Experiment gives InPO4 (orthorhombic, Cmcm) a band gap of 4.5 eV. Within DFT-LDA, InPO$_{4}$ (indium phosphate) (I$\bar{4}$, No. 82) is found to have a theoretical widest gap near the Fermi level of 3.566 eV and a theoretical gap between filled and empty levels of 3.566 eV.

A Br-for-Se substitution (site 3 of 4) in ordered Mg$_{0.5}$Zn$_{0.5}$S$_{0.5}$Se$_{0.5}$ (Pm, No. 6) (12.5% Br) was studied in DFT-LDA, where its theoretical widest gap near the Fermi level equals 1.665 eV and its theoretical gap between filled and empty levels equals 0.000 eV.

Measurements on In0.2Ga0.8As (alloy, F-43m) find a band gap of 1.13 eV (film, 300 K, direct, epitaxial single crystal on (100) GaAs, n = 1e17 to 1e18 cm-3, electroreflectance). Within r²SCAN, a S-for-As substitution (site 2 of 3) in ordered In$_{0.2}$Ga$_{0.8}$As (I$\bar{4}$m2, No. 119) (1 in 15) is found to have a theoretical widest gap near the Fermi level of 0.501 eV and a theoretical gap between filled and empty levels of 0.000 eV.

Within rVV10, a Se-for-O substitution (site 3 of 3) in ZrMo$_{2}$O$_{8}$ (zirconium molybdate) (C2/m, No. 12) (1 in 48) (remark: doubtful: the cell isn't fully relaxed) is found to have a theoretical widest gap near the Fermi level of 1.587 eV and a theoretical gap between filled and empty levels of 1.587 eV.